Simulation summary

C16H20Co3N14O12 in P-1 | r²SCAN+rVV10 | elastic stiffness C44: 15.3 GPa | elastic stiffness C55: 11.1 GPa | elastic stiffness C66: 10.9 GPa | elastic stiffness C14: -1.9 GPa | elastic stiffness C15: -1.3 GPa | elastic stiffness C16: 2.4 GPa
Chevrel phase InMo6Se8 | DFT-r2SCAN | elastic stiffness C15: -3.2 GPa
ordered Ta0.5Nb2.5W in I4/mmm, No. 139 | DFT-r2SCAN | elastic stiffness C11: 258 GPa | elastic stiffness C12: 206 GPa | elastic stiffness C13: 157 GPa | elastic stiffness C33: 295 GPa | elastic stiffness C44: 31.6 GPa | elastic stiffness C66: 60.6 GPa
SrGa2Si2O8 feldspar | DFT-r2SCAN | elastic stiffness C44: 14.9 GPa | elastic stiffness C55: 40.2 GPa | elastic stiffness C66: 16.2 GPa | elastic stiffness C15: 10.0 GPa | elastic stiffness C25: -16.2 GPa | elastic stiffness C35: -2.3 GPa
LaNi4Sn in Cmmm, No. 65 | DFT-r2SCAN | elastic stiffness C11: 191 GPa | elastic stiffness C12: 93.2 GPa | elastic stiffness C13: 101 GPa | elastic stiffness C22: 204 GPa | elastic stiffness C23: 91.8 GPa | elastic stiffness C33: 225 GPa
Mg2ZnIn3 in Cm, No. 8 | DFT-r2SCAN | elastic stiffness C44: 9.3 GPa | elastic stiffness C55: 9.7 GPa | elastic stiffness C66: 10.7 GPa | elastic stiffness C15: 0.6 GPa | elastic stiffness C25: 8.6 GPa | elastic stiffness C35: 0.7 GPa
ScMgPdCu in F-43m, No. 216 | DFT-r2SCAN | elastic stiffness C11: 134 GPa | elastic stiffness C12: 81.7 GPa | elastic stiffness C44: 44.9 GPa
PbTa2V2O11 in R-3m | DFT-r2SCAN | elastic stiffness C11: 191 GPa | elastic stiffness C12: 92.7 GPa | elastic stiffness C13: 69.8 GPa | elastic stiffness C33: 139 GPa | elastic stiffness C44: 36.1 GPa | elastic stiffness C14: 10.6 GPa
La2Mg2Sb2N in I4/mmm | DFT-r2SCAN | elastic stiffness C11: 110 GPa | elastic stiffness C12: 58.1 GPa | elastic stiffness C13: 24.3 GPa | elastic stiffness C33: 135 GPa | elastic stiffness C44: 28.0 GPa | elastic stiffness C66: 86.7 GPa
C10H9NO5S in P-1, No. 2 | r²SCAN+rVV10 | elastic stiffness C11: 18.0 GPa | elastic stiffness C12: 11.8 GPa | elastic stiffness C13: 8.8 GPa | elastic stiffness C22: 15.5 GPa | elastic stiffness C23: 7.3 GPa | elastic stiffness C33: 20.7 GPa
Y5In in Cmmm | DFT-r2SCAN | elastic stiffness C44: 35.2 GPa | elastic stiffness C55: 33.4 GPa | elastic stiffness C66: 33.5 GPa
Nb5Mo4Pt in P4/mmm | DFT-r2SCAN | elastic stiffness C11: 360 GPa | elastic stiffness C12: 169 GPa | elastic stiffness C13: 148 GPa | elastic stiffness C33: 380 GPa | elastic stiffness C44: 52.1 GPa | elastic stiffness C66: 56.0 GPa
CaCo2Ge2 in I4/mmm, No. 139 | DFT-r2SCAN | elastic stiffness C11: 178 GPa | elastic stiffness C12: 28.4 GPa | elastic stiffness C13: 53.3 GPa | elastic stiffness C33: 151 GPa | elastic stiffness C44: 70.8 GPa | elastic stiffness C66: 79.6 GPa
nickel monotelluride in R-3m, No. 166 | r²SCAN+rVV10 | elastic stiffness C11: 93.5 GPa | elastic stiffness C12: 39.1 GPa | elastic stiffness C13: 27.1 GPa | elastic stiffness C33: 64.7 GPa | elastic stiffness C44: 16.9 GPa | elastic stiffness C14: -3.1 GPa
Sc6Al2O in Fm-3m, No. 225 | DFT-r2SCAN | elastic stiffness C11: 116 GPa | elastic stiffness C12: 67.9 GPa | elastic stiffness C44: 65.1 GPa
Sn3(PO4)F3 in R3 | DFT-r2SCAN | elastic stiffness C11: 32.3 GPa | elastic stiffness C12: 6.4 GPa | elastic stiffness C13: 7.3 GPa | elastic stiffness C33: 62.1 GPa | elastic stiffness C44: 15.1 GPa | elastic stiffness C14: 5.0 GPa
CaLaPdGa in Amm2, No. 38 | DFT-r2SCAN | elastic stiffness C11: 70.2 GPa | elastic stiffness C12: 50.8 GPa | elastic stiffness C13: 50.5 GPa | elastic stiffness C22: 58.4 GPa | elastic stiffness C23: 39.1 GPa | elastic stiffness C33: 61.7 GPa
BaHgO2 in R-3m | DFT-r2SCAN | elastic stiffness C11: 63.3 GPa | elastic stiffness C12: 31.2 GPa | elastic stiffness C13: 45.1 GPa | elastic stiffness C33: 140 GPa | elastic stiffness C44: 4.0 GPa | elastic stiffness C14: -2.2 GPa
MgCo2Si in P4/mmm | DFT-r2SCAN | elastic stiffness C11: 306 GPa | elastic stiffness C12: 84.5 GPa | elastic stiffness C13: 90.1 GPa | elastic stiffness C33: 176 GPa | elastic stiffness C44: 119 GPa | elastic stiffness C66: 105 GPa
Ba8PN2 in C2/m, No. 12 | r²SCAN+rVV10 | elastic stiffness C11: 11.8 GPa | elastic stiffness C12: 7.7 GPa | elastic stiffness C13: 5.1 GPa | elastic stiffness C22: 9.8 GPa | elastic stiffness C23: 5.2 GPa | elastic stiffness C33: 10.5 GPa
SmCuSn in P63mc | DFT-r2SCAN | elastic stiffness C11: 158 GPa | elastic stiffness C12: 57.0 GPa | elastic stiffness C13: 51.0 GPa | elastic stiffness C33: 109 GPa | elastic stiffness C44: 66.6 GPa
MgVBO4 in Cmcm, No. 63 | r²SCAN+U | elastic stiffness C11: 344 GPa | elastic stiffness C12: 76.4 GPa | elastic stiffness C13: 130 GPa | elastic stiffness C22: 409 GPa | elastic stiffness C23: 188 GPa | elastic stiffness C33: 382 GPa
C12H8Cl2FeN4 in P21/c | r²SCAN+rVV10 | elastic stiffness C46: 1.5 GPa
Sr2InSi2 in Cmmm, No. 65 | DFT-r2SCAN | elastic stiffness C11: 106 GPa | elastic stiffness C12: 18.5 GPa | elastic stiffness C13: 28.0 GPa | elastic stiffness C22: 54.6 GPa | elastic stiffness C23: 31.3 GPa | elastic stiffness C33: 75.7 GPa